First-principles data

NiSi (Pnma), As-As pair (As on Si's site), isostructural with MnP, 96 sites per supercell, pair at 2.80 Å with a nominal site separation of 2.65 Å, coordination shells sharing 2 host atoms; PBEsol on rescaled r²SCAN geometries (remark: not checked against measurements); binding energy (positive if they attract): 0.002 eV
Cu (Fm3̄m), Ta-Ta pair (Ta on Cu's site), supercell with 108 lattice sites; RPBE on rescaled r²SCAN geometries (remark: the same calculation in r2SCAN missed its lab check on indium's pairs in Cu and Ag; the interaction reaches far, so further shells and periodic images may matter); binding energy (of the most stable configuration found, positive if they attract): 0.301 eV
Mo (Im-3m), Mn-O pair (Mn on Mo's site and interstitial O), 108-site supercell, 1.88 Å apart, sharing no host neighbours, O beside 5 Mo; RPBE on rescaled r²SCAN geometries (remark: not checked against measurements; the functionals find different magnetic states); binding energy (positive if they attract): 0.797 eV
Ru (P6₃/mmc), W-O pair (W on Ru's site and interstitial O), pair at 1.90 Å in a cell of 96 lattice sites, no bridging host atoms, 3 Ru in the first shell of O; PBEsol on rescaled r²SCAN geometries (remark: not checked against measurements; the interaction reaches far, so further shells and periodic images may matter); binding energy (positive if they attract): 0.179 eV
Ag (Fm3̄m), In-Ni pair (In on Ag's site and Ni on Ag's site), cell with 108 lattice sites, actual separation 2.76 Å, nominal site separation 2.90 Å, 4 mutual host neighbours; PBEsol on rescaled r²SCAN geometries (remark: the same calculation in r2SCAN missed its lab check on indium's pairs in Cu and Ag); binding energy (positive if they attract): 0.097 eV
one S atom on free-standing h-BN monolayer with a V4 pore (one N plus three neighbours removed) whose 6 rim atoms each bond one H; r²SCAN+rVV10 (remark: barely checked against measurements); binding energy (at its deepest site, against the free atom, positive if bound): 1.14 eV; energy relative to an adatom on the pristine sheet (at its deepest site): -0.40 eV
Al (Fm3̄m), Co-N pair (Co on Al's site and interstitial N), 108-site supercell, pair separation 3.46 Å, 2 common host neighbors, N coordinated by 4 Al; RPBE on rescaled r²SCAN geometries (remark: not checked against measurements; may not be converged with the k-mesh); binding energy (positive if they attract): -0.029 eV
Ir (Fm3̄m), Ru-O pair (Ru on Ir's site and O off-centre on a vacant Ir site), supercell with 108 lattice sites; PBEsol on rescaled r²SCAN geometries (remark: the same calculation in r2SCAN missed its lab check on indium's pairs in Cu and Ag; may include binding to the vacancy beside O); binding energy (of the most stable configuration found, positive if they attract): 0.238 eV
RuAl (Pm-3m), N-N pair (interstitial N), CsCl type structure, 108-site supercell, 3.02 Å apart, sharing 2 host neighbours, each N beside 2 Al and 4 Ru; r2SCAN (remark: not checked against measurements); binding energy (positive if they attract): -0.195 eV